1. a-SiO<sub>2</sub> with 4.1 F/nm², ligand transfer F* + SnCl4 → Cl* + SnFCl3, which hands Cl to a top Si atom (originally bonded to 3 O and 1 F), 1.45 nm^2 surface supercell: ωB97M-V//r2SCAN+rVV10 with a CCSD(T) cluster correction (remark: r2SCAN+rVV10 missed its lab check on barriers; one patch of a glass that a learned potential made; the surface is metastable, as it has a lower form) energy barrier from the adsorbed state 1.80 eV, transition state energy with respect to the separated reactants 1.20 eV, reverse barrier height referenced to the adsorbed products 0.56 eV, effective activation energy E<sub>a</sub>,eff (largest uphill climb from any state to a later one, desorption included) 1.80 eV